Relaxed structures from a DFT study of Ti on Ge's site at the 30° Shockley partial in Ge (Fd-3m)

They can include metastable forms and reference structures, such as a clean host or a free molecule. Learned potentials proposed many of the starting structures, and made any amorphous part.

The defect in the perfect supercell (Ge575Ti), relaxed in r2SCAN:
576
Lattice="20.8635 -19.6703 0 20.8635 19.6703 0 0 0 16.0607" pbc="T T T"
Ge 20.864 -17.211 0.001
Ge 23.181 -16.392 0.001
Ge 16.227 -13.932 0.001
Ge 23.18 -13.934 0.001
Ge 18.545 -13.112 0.001
Ge 25.498 -13.115 0.001
Ge 11.591 -10.654 0
Ge 18.545 -10.654 0
Ge 25.497 -10.656 0.001
Ge 13.909 -9.834 0
Ge 20.863 -9.835 0
Ge 27.814 -9.837 0.002
Ge 13.909 -7.376 0
Ge 20.862 -7.376 0
Ge 27.796 -7.378 0.01
Ge 9.273 -6.556 0
Ge 16.226 -6.557 0
Ge 23.179 -6.556 0.001
Ge 30.11 -6.56 0.008
Ge 9.273 -4.098 0
Ge 16.227 -4.098 0
Ge 23.181 -4.098 0
Ge 30.136 -4.098 -0.001
Ge 37.091 -4.098 0
Ge 4.637 -3.278 0
Ge 11.591 -3.278 0
Ge 18.545 -3.279 0
Ge 25.499 -3.278 0
Ge 32.449 -3.253 0.008
Ge 4.636 -0.82 0
Ge 11.591 -0.82 0
Ge 18.546 -0.821 0
Ge 25.5 -0.82 0
Ge 32.449 -0.799 0.01
Ge 39.411 -0.819 0.001
Ge 0.001 0.001 0.001
Ge 6.955 0 0
Ge 13.909 0 0
Ge 20.863 0 0
Ge 27.818 0.001 0
Ge 34.773 0.004 0.002
Ge 6.954 2.458 0
Ge 13.909 2.458 0
Ge 20.864 2.458 0
Ge 27.818 2.459 0
Ge 34.773 2.462 0.001
Ge 9.273 3.277 0
Ge 16.228 3.276 -0.001
Ge 23.182 3.279 0
Ge 30.135 3.281 0
Ge 37.091 3.281 0.001
Ge 9.272 5.734 0
Ge 16.228 5.734 -0.001
Ge 23.182 5.737 0
Ge 30.136 5.739 0
Ge 11.591 6.557 0
Ge 18.546 6.556 0
Ge 25.5 6.557 0
Ge 32.454 6.558 0
Ge 11.591 9.015 -0.001
Ge 18.546 9.014 -0.001
Ge 25.5 9.016 0
Ge 13.919 9.817 0.016
Ge 20.864 9.835 0
Ge 27.818 9.836 0
Ge 13.94 12.272 0.045
Ge 20.866 12.294 0
Ge 27.819 12.295 0
Ge 16.247 13.11 0.017
Ge 23.184 13.114 0
Ge 23.182 15.572 0
Ge 18.545 16.392 0
Ge 19.704 -16.392 2.008
Ge 19.704 -13.933 2.008
Ge 26.659 -13.934 2.008
Ge 15.068 -13.112 2.008
Ge 22.021 -13.114 2.008
Ge 15.068 -10.654 2.008
Ge 22.021 -10.656 2.008
Ge 28.977 -10.656 2.008
Ge 10.432 -9.834 2.007
Ge 17.386 -9.834 2.008
Ge 24.338 -9.836 2.009
Ge 10.432 -7.376 2.007
Ge 17.385 -7.376 2.008
Ge 24.331 -7.377 2.012
Ge 31.295 -7.377 2.006
Ge 12.75 -6.556 2.007
Ge 19.703 -6.557 2.008
Ge 26.645 -6.555 2.016
Ge 33.618 -6.561 2.025
Ge 5.796 -4.098 2.007
Ge 12.75 -4.098 2.007
Ge 19.704 -4.099 2.007
Ge 26.657 -4.097 2.009
Ge 33.614 -4.098 2.006
Ge 8.114 -3.278 2.007
Ge 15.068 -3.278 2.007
Ge 22.022 -3.278 2.008
Ge 28.977 -3.278 2.007
Ge 35.931 -3.278 2.007
Ge 1.161 -0.819 2.008
Ge 8.114 -0.82 2.008
Ge 15.068 -0.82 2.007
Ge 22.023 -0.82 2.007
Ge 28.976 -0.819 2.009
Ge 35.932 -0.819 2.008
Ge 3.478 0.001 2.008
Ge 10.432 -0.001 2.008
Ge 17.387 -0.001 2.007
Ge 24.34 0 2.007
Ge 31.29 0.013 2.016
Ge 38.25 0.001 2.008
Ge 3.478 2.459 2.008
Ge 10.432 2.457 2.008
Ge 17.387 2.457 2.007
Ge 24.341 2.459 2.007
Ge 31.293 2.468 2.011
Ge 38.25 2.459 2.008
Ge 5.795 3.278 2.008
Ge 12.75 3.276 2.008
Ge 19.705 3.278 2.007
Ge 26.659 3.279 2.008
Ge 33.613 3.281 2.009
Ge 12.75 5.734 2.008
Ge 19.705 5.736 2.007
Ge 26.659 5.737 2.007
Ge 33.613 5.739 2.008
Ge 15.072 6.543 2.013
Ge 8.113 6.556 2.008
Ge 22.023 6.557 2.007
Ge 28.977 6.559 2.008
Ge 15.076 8.997 2.019
Ge 22.024 9.015 2.007
Ge 28.977 9.017 2.007
Ge 10.431 9.835 2.007
Ge 17.389 9.833 2.009
Ge 24.341 9.835 2.007
Ge 17.407 12.292 2.019
Ge 24.342 12.294 2.008
Ge 19.719 13.115 2.013
Ge 26.66 13.114 2.007
Ge 19.707 15.573 2.008
Ge 22.024 16.393 2.008
Ge 20.864 -17.212 4.015
Ge 23.181 -16.392 4.015
Ge 16.226 -13.933 4.016
Ge 23.181 -13.933 4.016
Ge 18.544 -13.113 4.016
Ge 25.499 -13.114 4.016
Ge 11.591 -10.654 4.015
Ge 18.544 -10.655 4.016
Ge 25.499 -10.655 4.016
Ge 13.909 -9.834 4.015
Ge 20.862 -9.835 4.016
Ge 27.817 -9.835 4.015
Ge 13.908 -7.376 4.015
Ge 20.859 -7.377 4.017
Ge 27.816 -7.376 4.016
Ge 9.274 -6.556 4.015
Ge 16.226 -6.556 4.015
Ge 23.175 -6.556 4.018
Ge 30.135 -6.557 4.013
Ge 9.273 -4.098 4.015
Ge 16.227 -4.098 4.015
Ge 23.18 -4.098 4.016
Ge 30.136 -4.098 4.015
Ge 37.091 -4.097 4.015
Ge 4.638 -3.277 4.015
Ge 11.591 -3.278 4.015
Ge 18.545 -3.279 4.015
Ge 25.498 -3.277 4.016
Ge 32.454 -3.277 4.013
Ge 4.637 -0.819 4.016
Ge 11.591 -0.82 4.015
Ge 18.546 -0.822 4.014
Ge 25.499 -0.819 4.016
Ge 32.453 -0.818 4.016
Ge 39.409 -0.82 4.015
Ge 0 0 4.015
Ge 6.955 0 4.015
Ge 13.909 -0.001 4.015
Ge 20.863 0 4.015
Ge 27.817 0.001 4.016
Ge 34.772 0.001 4.015
Ge 6.955 2.459 4.015
Ge 13.91 2.457 4.016
Ge 20.864 2.458 4.015
Ge 27.817 2.46 4.016
Ge 34.772 2.459 4.016
Ge 9.273 3.278 4.015
Ge 16.229 3.272 4.017
Ge 23.182 3.279 4.015
Ge 30.134 3.284 4.018
Ge 37.09 3.279 4.016
Ge 9.273 5.737 4.015
Ge 16.231 5.729 4.019
Ge 23.183 5.737 4.015
Ge 30.135 5.742 4.017
Ge 11.591 6.556 4.015
Ge 18.547 6.555 4.016
Ge 25.5 6.557 4.015
Ge 32.454 6.559 4.016
Ge 11.59 9.015 4.015
Ge 18.548 9.014 4.016
Ge 25.501 9.016 4.015
Ge 13.909 9.833 4.015
Ge 20.866 9.834 4.016
Ge 27.818 9.837 4.015
Ge 13.911 12.292 4.027
Ge 20.873 12.293 4.02
Ge 27.82 12.295 4.014
Ge 16.23 13.114 4.016
Ge 23.189 13.114 4.018
Ge 23.183 15.573 4.016
Ge 18.546 16.392 4.015
Ge 19.704 -16.392 6.023
Ge 19.704 -13.933 6.023
Ge 26.659 -13.933 6.023
Ge 15.067 -13.113 6.023
Ge 22.022 -13.114 6.023
Ge 15.067 -10.655 6.023
Ge 22.022 -10.655 6.023
Ge 28.977 -10.655 6.023
Ge 10.432 -9.834 6.023
Ge 17.385 -9.835 6.023
Ge 24.339 -9.835 6.023
Ge 10.432 -7.376 6.023
Ge 17.383 -7.376 6.023
Ge 24.339 -7.377 6.023
Ge 31.293 -7.376 6.022
Ge 12.75 -6.556 6.023
Ge 19.7 -6.557 6.023
Ge 26.657 -6.556 6.023
Ge 33.611 -6.555 6.022
Ge 5.797 -4.098 6.023
Ge 12.75 -4.098 6.023
Ge 19.703 -4.099 6.023
Ge 26.658 -4.098 6.023
Ge 33.612 -4.096 6.022
Ge 8.114 -3.278 6.023
Ge 15.068 -3.279 6.023
Ge 22.021 -3.278 6.023
Ge 28.977 -3.278 6.023
Ge 35.931 -3.278 6.023
Ge 1.16 -0.819 6.023
Ge 8.115 -0.82 6.023
Ge 15.069 -0.821 6.023
Ge 22.022 -0.82 6.023
Ge 28.977 -0.819 6.023
Ge 35.931 -0.82 6.023
Ge 3.478 0 6.023
Ge 10.432 0 6.023
Ge 17.388 -0.005 6.023
Ge 24.339 0.001 6.023
Ge 31.294 0.002 6.023
Ge 38.249 0 6.023
Ge 3.478 2.459 6.023
Ge 10.432 2.458 6.023
Ge 17.39 2.452 6.023
Ge 24.34 2.459 6.023
Ge 31.294 2.461 6.023
Ge 38.249 2.459 6.023
Ge 5.795 3.279 6.023
Ge 12.75 3.278 6.023
Ge 19.706 3.277 6.023
Ge 26.658 3.279 6.023
Ge 33.613 3.28 6.023
Ge 12.75 5.736 6.023
Ge 19.707 5.735 6.023
Ge 26.659 5.738 6.023
Ge 33.613 5.738 6.023
Ge 8.114 6.557 6.023
Ge 15.069 6.554 6.023
Ge 22.025 6.556 6.023
Ge 28.975 6.561 6.023
Ge 15.07 9.013 6.022
Ge 22.025 9.014 6.023
Ge 28.977 9.019 6.023
Ge 10.432 9.835 6.023
Ge 17.387 9.835 6.022
Ge 24.343 9.835 6.023
Ge 17.389 12.293 6.022
Ge 24.348 12.293 6.023
Ge 19.708 13.114 6.023
Ge 26.664 13.114 6.023
Ge 19.706 15.573 6.023
Ge 22.024 16.392 6.023
Ge 20.863 -17.211 8.03
Ge 23.181 -16.392 8.03
Ge 16.226 -13.933 8.03
Ge 23.181 -13.933 8.03
Ge 18.544 -13.113 8.03
Ge 25.499 -13.114 8.03
Ge 11.591 -10.654 8.03
Ge 18.544 -10.655 8.03
Ge 25.499 -10.655 8.03
Ge 13.909 -9.834 8.03
Ge 20.862 -9.835 8.03
Ge 27.817 -9.835 8.03
Ge 13.908 -7.376 8.031
Ge 20.859 -7.377 8.029
Ge 27.816 -7.376 8.03
Ge 9.274 -6.556 8.031
Ge 16.226 -6.556 8.031
Ge 23.175 -6.556 8.027
Ge 30.136 -6.557 8.032
Ge 9.273 -4.098 8.03
Ge 16.227 -4.098 8.031
Ge 23.18 -4.098 8.03
Ge 30.136 -4.098 8.031
Ge 37.091 -4.097 8.03
Ge 4.638 -3.277 8.03
Ge 11.591 -3.278 8.03
Ge 18.545 -3.279 8.031
Ge 25.498 -3.277 8.03
Ge 32.454 -3.278 8.032
Ge 4.637 -0.819 8.03
Ge 11.591 -0.82 8.03
Ge 18.546 -0.822 8.031
Ge 25.499 -0.819 8.03
Ge 32.453 -0.818 8.03
Ge 39.409 -0.82 8.03
Ge 0 0 8.03
Ge 6.955 0 8.03
Ge 13.909 -0.001 8.03
Ge 20.864 0 8.031
Ge 27.816 0.001 8.03
Ge 34.772 0.001 8.03
Ge 6.955 2.459 8.03
Ge 13.91 2.457 8.03
Ge 20.864 2.458 8.031
Ge 27.817 2.46 8.03
Ge 34.772 2.459 8.03
Ge 9.273 3.278 8.03
Ge 16.229 3.272 8.028
Ge 23.182 3.278 8.031
Ge 30.134 3.284 8.028
Ge 37.09 3.279 8.03
Ge 9.273 5.737 8.03
Ge 16.231 5.729 8.026
Ge 23.183 5.737 8.031
Ge 30.135 5.742 8.029
Ge 11.591 6.556 8.03
Ge 18.547 6.555 8.029
Ge 25.5 6.557 8.031
Ge 32.454 6.559 8.03
Ge 11.59 9.015 8.03
Ge 18.548 9.014 8.029
Ge 25.501 9.015 8.031
Ge 13.909 9.832 8.029
Ge 20.866 9.834 8.03
Ge 27.819 9.837 8.031
Ge 13.912 12.292 8.017
Ge 20.873 12.293 8.026
Ge 27.82 12.295 8.031
Ge 16.23 13.114 8.029
Ge 23.189 13.114 8.028
Ge 23.183 15.572 8.03
Ge 18.546 16.392 8.03
Ge 19.704 -16.392 10.038
Ge 19.703 -13.933 10.038
Ge 26.659 -13.934 10.038
Ge 15.068 -13.112 10.038
Ge 22.021 -13.114 10.037
Ge 15.068 -10.654 10.038
Ge 22.021 -10.656 10.037
Ge 28.977 -10.655 10.037
Ge 10.432 -9.834 10.038
Ge 17.386 -9.834 10.038
Ge 24.338 -9.836 10.037
Ge 10.432 -7.376 10.039
Ge 17.385 -7.376 10.038
Ge 24.331 -7.377 10.034
Ge 31.296 -7.376 10.039
Ge 12.75 -6.556 10.039
Ge 19.703 -6.557 10.038
Ge 26.645 -6.555 10.029
Ge 33.619 -6.56 10.02
Ge 5.796 -4.098 10.038
Ge 12.75 -4.098 10.038
Ge 19.704 -4.099 10.038
Ge 26.657 -4.097 10.037
Ge 33.614 -4.098 10.04
Ge 8.114 -3.278 10.038
Ge 15.068 -3.278 10.038
Ge 22.022 -3.278 10.038
Ge 28.977 -3.278 10.038
Ge 35.931 -3.278 10.038
Ge 1.16 -0.819 10.037
Ge 8.114 -0.82 10.038
Ge 15.068 -0.82 10.038
Ge 22.023 -0.82 10.038
Ge 28.976 -0.818 10.037
Ge 35.932 -0.819 10.038
Ge 3.478 0.001 10.037
Ge 10.432 -0.001 10.038
Ge 17.387 -0.001 10.038
Ge 24.341 0 10.038
Ge 31.29 0.012 10.03
Ge 38.25 0.001 10.038
Ge 3.478 2.459 10.038
Ge 10.432 2.457 10.037
Ge 17.387 2.457 10.038
Ge 24.341 2.459 10.038
Ge 31.293 2.468 10.034
Ge 38.249 2.459 10.038
Ge 5.795 3.278 10.038
Ge 12.75 3.277 10.038
Ge 19.705 3.278 10.038
Ge 26.659 3.279 10.038
Ge 33.613 3.281 10.037
Ge 12.75 5.735 10.037
Ge 19.706 5.736 10.038
Ge 26.659 5.737 10.038
Ge 33.613 5.739 10.038
Ge 15.072 6.543 10.032
Ge 8.113 6.556 10.038
Ge 22.023 6.557 10.038
Ge 28.977 6.558 10.038
Ge 15.076 8.997 10.026
Ge 22.024 9.015 10.038
Ge 28.977 9.017 10.038
Ge 10.432 9.835 10.038
Ge 17.389 9.833 10.036
Ge 24.341 9.835 10.038
Ge 17.406 12.292 10.026
Ge 24.343 12.294 10.038
Ge 19.719 13.115 10.033
Ge 26.66 13.114 10.038
Ge 19.707 15.573 10.038
Ge 22.024 16.393 10.038
Ge 20.864 -17.211 12.045
Ge 23.181 -16.392 12.045
Ge 16.227 -13.932 12.045
Ge 23.18 -13.934 12.045
Ge 18.545 -13.113 12.045
Ge 25.498 -13.115 12.045
Ge 11.591 -10.654 12.046
Ge 18.545 -10.654 12.046
Ge 25.497 -10.656 12.045
Ge 13.909 -9.835 12.046
Ge 20.863 -9.835 12.046
Ge 27.814 -9.837 12.044
Ge 13.909 -7.376 12.046
Ge 20.862 -7.377 12.046
Ge 27.796 -7.378 12.035
Ge 9.273 -6.556 12.046
Ge 16.226 -6.557 12.046
Ge 23.179 -6.556 12.045
Ge 30.11 -6.56 12.037
Ge 9.273 -4.098 12.046
Ge 16.227 -4.098 12.046
Ge 23.181 -4.098 12.046
Ge 30.136 -4.098 12.046
Ge 37.091 -4.098 12.046
Ge 4.637 -3.278 12.046
Ge 11.591 -3.278 12.046
Ge 18.545 -3.279 12.046
Ge 25.499 -3.278 12.045
Ge 32.449 -3.253 12.038
Ge 4.636 -0.82 12.045
Ge 11.591 -0.82 12.046
Ge 18.546 -0.821 12.046
Ge 25.5 -0.82 12.046
Ge 32.448 -0.799 12.036
Ge 39.411 -0.819 12.045
Ge 0.001 0.001 12.045
Ge 6.955 -0.001 12.045
Ge 13.909 0 12.046
Ge 20.864 0 12.046
Ge 27.818 0.001 12.046
Ge 34.773 0.003 12.044
Ge 6.954 2.458 12.045
Ge 13.909 2.458 12.045
Ge 20.864 2.458 12.046
Ge 27.818 2.459 12.046
Ge 34.773 2.462 12.045
Ge 9.272 3.277 12.045
Ge 16.228 3.276 12.046
Ge 23.182 3.279 12.046
Ge 30.135 3.281 12.046
Ge 37.091 3.281 12.045
Ge 9.272 5.735 12.045
Ge 16.229 5.734 12.045
Ge 23.182 5.737 12.046
Ge 30.136 5.739 12.046
Ge 11.591 6.557 12.045
Ge 18.546 6.556 12.045
Ge 25.5 6.557 12.046
Ge 32.454 6.558 12.046
Ge 11.591 9.015 12.046
Ge 18.547 9.015 12.046
Ge 25.5 9.016 12.046
Ge 13.919 9.817 12.029
Ge 20.864 9.835 12.045
Ge 27.818 9.836 12.046
Ge 13.939 12.272 12.001
Ge 20.867 12.294 12.046
Ge 27.819 12.295 12.046
Ge 16.247 13.11 12.029
Ge 23.184 13.114 12.046
Ge 23.182 15.572 12.046
Ge 18.545 16.392 12.046
Ge 19.708 -16.387 14.053
Ge 19.706 -13.93 14.053
Ge 26.652 -13.941 14.053
Ge 15.068 -13.113 14.053
Ge 22.023 -13.112 14.053
Ge 15.068 -10.654 14.053
Ge 22.022 -10.654 14.053
Ge 28.961 -10.673 14.053
Ge 10.432 -9.834 14.053
Ge 17.386 -9.835 14.053
Ge 24.34 -9.834 14.053
Ge 10.432 -7.376 14.053
Ge 17.385 -7.376 14.053
Ge 24.338 -7.376 14.053
Ge 31.232 -7.399 14.053
Ge 12.75 -6.556 14.053
Ge 19.703 -6.557 14.053
Ge 26.655 -6.556 14.053
Ti 33.608 -6.556 14.053
Ge 5.796 -4.098 14.053
Ge 12.75 -4.098 14.053
Ge 19.704 -4.099 14.053
Ge 26.659 -4.097 14.053
Ge 33.614 -4.034 14.053
Ge 8.114 -3.278 14.053
Ge 15.068 -3.279 14.053
Ge 22.022 -3.278 14.053
Ge 28.977 -3.278 14.053
Ge 35.941 -3.253 14.053
Ge 1.159 -0.821 14.053
Ge 8.114 -0.82 14.053
Ge 15.069 -0.82 14.053
Ge 22.023 -0.82 14.053
Ge 28.977 -0.819 14.053
Ge 35.943 -0.799 14.053
Ge 3.476 -0.002 14.053
Ge 10.432 0 14.053
Ge 17.387 -0.001 14.053
Ge 24.341 0 14.053
Ge 31.294 0.004 14.053
Ge 38.26 0.012 14.053
Ge 3.474 2.456 14.053
Ge 10.432 2.458 14.053
Ge 17.387 2.457 14.053
Ge 24.341 2.459 14.053
Ge 31.295 2.462 14.054
Ge 38.254 2.468 14.053
Ge 5.792 3.273 14.053
Ge 12.75 3.278 14.053
Ge 19.705 3.278 14.053
Ge 26.659 3.279 14.053
Ge 33.613 3.28 14.053
Ge 12.75 5.736 14.053
Ge 19.705 5.736 14.053
Ge 26.659 5.738 14.053
Ge 33.613 5.738 14.053
Ge 8.106 6.543 14.053
Ge 15.068 6.556 14.053
Ge 22.023 6.557 14.053
Ge 28.977 6.559 14.053
Ge 15.068 9.014 14.053
Ge 22.023 9.015 14.053
Ge 28.977 9.017 14.053
Ge 10.411 9.817 14.053
Ge 17.386 9.835 14.053
Ge 24.341 9.835 14.053
Ge 17.387 12.293 14.053
Ge 24.343 12.294 14.053
Ge 19.705 13.113 14.053
Ge 26.66 13.114 14.053
Ge 19.705 15.572 14.053
Ge 22.022 16.391 14.053
